With vdW-DF3-opt2, we obtain for ordered Si0.5Ge0.5S [Cm, monoclinic] a calculated bandgap of 0.0 eV.
With PET-MAD-S 1.6 (machine-learned potential), we obtain for Cu-site Pt (site 2 of 2) in kesterite Cu2ZnGeTe4 (1 in 8) a ΔE_sub of 0.6 eV.
With DFT (PBEsol), we obtain for the (010) surface of Sc3GaN4 [C2/m] (4.7 Å film) an E_surf of 2.9 J m⁻².
Calculations on a (001)-oriented Ca3InGa surface [Cmcm, orthorhombic] (5.3 Å film) with vdW-DF-cx yield an electron work function of 2.3 eV.
With PET-OMAD-S (machine-learned potential), we obtain for Ta3Al2 [P4/mbm, tetragonal] a Voigt–Reuss–Hill shear modulus of 99.91 GPa, an aggregate Young's modulus Y (VRH) of 250.5 GPa, a second-order elastic constant C11 of 292.1 GPa, a second-order elastic constant C12 of 118.1 GPa, a second-order elastic constant C13 of 117.3 GPa and a second-order elastic constant C33 of 242.0 GPa.
Calculations on CsMnBiCl6 [P312, trigonal] with DFT (PBEsol) yield a bulk modulus of 15 GPa.
With hybrid DFT (HSE06), we obtain for the (101) surface of Ag2In2Sn [P4/mbm] (7.6 Å film) an electron work function of 4.0 eV.
Calculations on Te substituting for As in Sc4PAsSb2 [P2/m] (1 in 4) with DFT (r2SCAN) yield a ΔE_sub of 0.4 eV.
With DFT (PBEsol), we obtain for Ti-site Na in L12 TiPd3 [Pm-3m, cubic] (1 in 8) (remark: doubtful) an electronic density of states near the Fermi level (within about 0.4 eV) of 0.420 states/eV per atom.
With DFT (r2SCAN), we obtain for Ru-site Pt (site 1 of 2) in ordered Hf0.5Zr2.5Ru2 [P4/mmm, tetragonal] (12.5% Pt) a unit-cell parameter a of 3.272 angstrom, a lattice parameter c of 17.25 angstrom, a mean distance between the dopant and its 8 nearest neighbours of 2.847 angstrom and a volume change per atom of 0.726 %.
Calculations on a (100)-oriented RhCo surface [I41/amd, tetragonal] (7.2 Å film) with hybrid DFT (HSE06) yield a calculated bandgap of 0.0 eV.
With DFT (PBEsol), we obtain for Ti-site Ce in LN-type ZnTiO3 (1 in 8) a unit-cell parameter a of 5.122 angstrom, a lattice parameter c of 13.95 angstrom, a mean distance between the dopant and its 3 nearest neighbours of 2.151 angstrom and a volume change per atom of 3.726 %.
Calculations on a slab cut parallel to the (11-20) plane of Sc2InS (about 9 Å thick (on the ordered crystal's own axes)) with DFT-LDA yield an electron work function of 2.9 eV.
Calculations on Sn-site Ga in SnH2F2 [P21, monoclinic] (1 in 6) with HSE06+D3(BJ) (remark: doubtful) yield a calculated maximum gap around the Fermi energy of 2.093 eV.
With M05, we obtain for ordered CdSe0.125Te0.875 [R3m, rhombohedral] a calculated maximum gap around the Fermi energy of 2.193 eV and a calculated gap between the highest occupied and lowest unoccupied levels of 2.193 eV.
Calculations on a (001)-oriented Ba2P surface [Fd-3m, cubic] (13.1 Å film) with DFT (PBEsol) yield an electron work function of 2.3 eV.